Calculated properties

GGA-PBEsol gives NaCdCl<sub>3</sub> (space group Pm-3m, no. 221) (remark: doubtful) a harmonic mean of the directional hole effective masses of 0.534 m_e.
r²SCAN predicts that Al2BNP2 (space group Cm) has a harmonic mean of the directional hole effective masses of 0.393 m_e.
WC gives Na2Li2SrP2 (space group R-3m) (remark: doubtful) a harmonic mean of the directional hole effective masses of 0.391 m_e.
r²SCAN gives Mg6NPSb2 (space group Fm-3m) a harmonic mean of the directional hole effective masses of 0.210 m_e.
WC gives Ca<sub>2</sub>AlGaTa<sub>2</sub>O<sub>10</sub> (space group C2, no. 5) a harmonic mean of the directional hole effective masses of 2.374 m_e.
SCAN predicts that MgAg<sub>2</sub>SiTe<sub>4</sub> (space group I-42m, no. 121) has a harmonic mean of the directional hole effective masses of 0.262 m_e.
DFT-LDA gives B<sub>2</sub>NP (space group P-4m2, no. 115) a harmonic mean of the directional hole effective masses of 0.242 m_e, a polycrystalline shear modulus in the Voigt-Reuss-Hill approximation of 223.4 GPa, a Young's modulus (Voigt–Reuss–Hill average) of 513.2 GPa, a C<sub>11</sub> of 541.0 GPa and a C<sub>12</sub> of 42.35 GPa.
TASK gives ScAgZrS4 (space group Imma) a harmonic mean of the directional hole effective masses of 0.445 m_e.
BEEF-vdW gives Ga2SeTeS (space group Cc) a harmonic mean of the directional hole effective masses of 0.989 m_e and an energy of mixing ΔE<sub>mix</sub> (reference states: Ga<sub>2</sub>SeTe<sub>2</sub> and Ga<sub>2</sub>SeS<sub>2</sub>, both in space group Imm2) of 18.07 meV/atom.
HLE17 predicts that GaAl<sub>4</sub>N<sub>2</sub>P<sub>3</sub> (space group I-4m2, no. 119) (remark: doubtful) has a harmonic mean of the directional hole effective masses of 0.400 m_e.
r2SCAN+D3(BJ) predicts that ordered SiS<sub>0.5</sub>Se<sub>1.5</sub> (space group Cm, no. 8) has a harmonic mean of the directional hole effective masses of 1.453 m_e.
HLE16 gives K<sub>2</sub>TlPO<sub>4</sub> (space group I-42m, no. 121) (remark: doubtful) a harmonic mean of the directional hole effective masses of 7.607 m_e.
mTASK gives ZnBiS<sub>2</sub>I (space group C2/m, no. 12) (remark: doubtful) a harmonic mean of the directional hole effective masses of 0.854 m_e.
r2SCAN+rVV10 gives Sr2Cu2MgO2Se2 (space group I4/mmm) a harmonic mean of the directional hole effective masses of 0.645 m_e.
HISS predicts that Cd<sub>3</sub>ZnHgSe<sub>3</sub>Te<sub>2</sub> (space group Cm, no. 8) has a harmonic mean of the directional hole effective masses of 0.402 m_e and an energy of mixing ΔE<sub>mix</sub> (reference states: Cd<sub>3</sub>Zn<sub>2</sub>Se<sub>3</sub>Te<sub>2</sub> and Cd<sub>3</sub>Hg<sub>2</sub>Se<sub>3</sub>Te<sub>2</sub>, both in space group Cm) of -1.746 meV/atom.
DFT-LDA predicts that AgCuCdSiSe4 (space group I-4) (remark: doubtful: the gap is so narrow that the bands may be inverted) has a harmonic mean of the directional hole effective masses of 0.113 m_e.
GLLB-SC predicts that BaCaMgTe<sub>3</sub> (space group Cmcm, no. 63) has a harmonic mean of the directional hole effective masses of 0.542 m_e.
r²SCAN gives In<sub>2</sub>S<sub>2</sub>Se (space group Cc, no. 9) a harmonic mean of the directional hole effective masses of 0.717 m_e.
r²SCAN predicts that Rb<sub>2</sub>NaLiZn<sub>2</sub>O<sub>4</sub> (space group Cm, no. 8) (remark: doubtful) has a harmonic mean of the directional hole effective masses of 1.378 m_e.
WC gives LiHfPdGa (space group F-43m) a harmonic mean of the directional hole effective masses of 0.560 m_e.
r²SCAN predicts that K2TlIn3Br6 (space group C2) (remark: doubtful) has a harmonic mean of the directional hole effective masses of 0.636 m_e.
HSE12s predicts that Cs<sub>2</sub>Rb<sub>2</sub>TlBr<sub>5</sub> (space group C2, no. 5) (remark: doubtful) has a harmonic mean of the directional hole effective masses of 1.438 m_e.
r²SCAN predicts that ordered AlP<sub>0.4</sub>As<sub>0.6</sub> (space group I-4m2, no. 119) has a harmonic mean of the directional hole effective masses of 0.338 m_e, a polycrystalline shear modulus in the Voigt-Reuss-Hill approximation of 47.89 GPa, a Young's modulus (Voigt–Reuss–Hill average) of 120.3 GPa, a C<sub>11</sub> of 155.7 GPa and a C<sub>12</sub> of 30.97 GPa.
r²SCAN gives Cs6H4IBr (space group C2/m) (remark: doubtful) a harmonic mean of the directional hole effective masses of 1.531 m_e.
r2SCAN+SOC predicts that Cs<sub>2</sub>Pb<sub>2</sub>I<sub>5</sub>Br (space group Amm2, no. 38) has a harmonic mean of the directional hole effective masses of 0.176 m_e.
optB88-vdW predicts that BaSrBiTaO<sub>6</sub> (space group R3, no. 146) (remark: doubtful) has a harmonic mean of the directional hole effective masses of 0.577 m_e.
SG4 gives YTeF (space group Cmcm, no. 63) a harmonic mean of the directional hole effective masses of 0.396 m_e.
GGA-PBEsol predicts that LaMoN<sub>3</sub> (space group Cmcm, no. 63) (remark: doubtful) has a harmonic mean of the directional hole effective masses of 1.166 m_e.
r²SCAN predicts that AuCu2VSe4 (space group P-42m) has a harmonic mean of the directional hole effective masses of 0.512 m_e.
r²SCAN gives CsB<sub>3</sub>S<sub>5</sub> (space group P1, no. 1) a harmonic mean of the directional hole effective masses of 2.122 m_e.
r2SCAN+rVV10+SOC predicts that PbSnSTe (space group P2<sub>1</sub>/m, no. 11) (remark: doubtful: the gap is so narrow that the bands may be inverted) has a harmonic mean of the directional hole effective masses of 0.077 m_e.
rev-vdW-DF2 predicts that SrPbCd<sub>2</sub>O<sub>2</sub>S<sub>2</sub> (space group P3m1, no. 156) (remark: doubtful) has a harmonic mean of the directional hole effective masses of 4.874 m_e.